Calculated properties

Formula; Theory; Remark; d-band center of surface-layer Cu relative to the Fermi level [eV]; d-band center of surface-layer Mn relative to the Fermi level [eV]
Mn/Cu(100) surface alloy with 0.25 ML Mn in the top layer; GGA-PBEsol; the added element's arrangement is assumed; -2.59; -0.94